According to r²SCAN ΔSCF, an In atom (with a share of the trapped electrons; neighbours O at 2.09, 2.21, 2.28 and 2.36 Å; nearest metal Zn at 2.52 Å; 2.92 Å from the defect) at interstitial H (charge -1; as a hydroxyl; nearest metals Zn at 2.6 Å, Ga at 2.7 Å, In at 2.7 Å, Zn at 2.8 Å and Ga at 2.8 Å) in a-InGaZnO4 (remark: not checked against measurements; a learned potential made the glass; metals trap two of the electrons, and in HSE06 such forms are almost never as stable as charge +1; without the cell's charged background, about 0.2 eV higher per unit of positive charge) has a core-level In 3d binding-energy shift (relative to its element's mean in the defect-free film) of -0.26 eV.